{"compound": "metathesis reaction SiH3F + BH3 → SiH4 + BH2F in the gas phase", "method": "ωB97M-V//ωB97X-D3(BJ)", "Eckart-barrier tunneling enhancement factor at the highest saddle point at 100 °C": 1.1, "Eckart-barrier tunneling enhancement factor at the highest saddle point at 200 °C": 1, "Eckart-barrier tunneling enhancement factor at the highest saddle point at 300 °C": 1, "Eckart-barrier tunneling enhancement factor at the highest saddle point at 400 °C": 1}